DFT results

Formula	Case	Theory	Remark	Result
near-interfacial V_O in an amorphous ZrO2/SiO2 bilayer, both layers amorphous	0.3 Å deep in a-ZrO2, measured from interface 1	r²SCAN	one site in one model; one charge is only metastable; the glass itself may hold the carrier; the same calculation in HSE06 missed its lab check	(-1/-2) charge transition level above the VBM of amorphous ZrO2 4.00 eV
Al on Zr's site near the interface of amorphous ZrO2 on amorphous Al2O3	1.3 Å into the amorphous ZrO2 from interface 1, at a site bonded to 7 O	HSE	one site in one model; a metastable level; not converged with the cell's size; this method missed its lab check	(0/-1) charge transition level above the VBM of amorphous ZrO2 1.03 eV; CTL (0/-1) depth below the a-ZrO2 CBM 4.04 eV; (0/-1) charge transition level above the VBM of amorphous Al2O3 1.07 eV; CTL (0/-1) depth below the a-Al2O3 CBM 4.37 eV